At the r2SCAN meta-GGA level, the CsCl-type NiAl Σ3 (112)[1-10] symmetric tilt boundary with Ru replacing Ni (1.24 solute atoms per nm²) shows a shortest Ru-Al distance of 2.50 Å, a shortest Ru-Ni distance of 2.89 Å and an expansion normal to the boundary, relative to the clean one of 0.03 Å.
At the r2SCAN meta-GGA level, Ru_Sc substitution at the Σ5 (210)[001] STGB in Cu3Au-type Al3Sc (2.68 solute atoms per nm²) shows a shortest Ru-Al distance of 2.46 Å and an expansion normal to the boundary, relative to the clean one of -0.05 Å.
According to r2SCAN meta-GGA, RuAl (space group Pm-3m) (in shear on (123) along [11-1], other stresses relaxed) (remark: run without spin, though a magnetic state lies lower at the highest stress; past the first instability in r2SCAN) has a shortest Ru-Al distance (among the unstrained crystal's neighbours, at the highest stress) of 2.52 Å, a longest Ru-Al distance (among the unstrained crystal's neighbours, at the highest stress) of 2.94 Å, a shortest Ru-Ru distance (among the unstrained crystal's neighbours, at the highest stress) of 2.77 Å, a longest Ru-Ru distance (among the unstrained crystal's neighbours, at the highest stress) of 3.30 Å, a shortest Al-Al distance (among the unstrained crystal's neighbours, at the highest stress) of 2.77 Å and a longest Al-Al distance (among the unstrained crystal's neighbours, at the highest stress) of 3.30 Å.